Crystal; Space group; Theory; Elastic Debye temperature [K]
Sr3Cu2In4; C2/m; PBEsol; 225.0
Cs4CrTe4; I-42m, No. 121; PBEsol; 94.40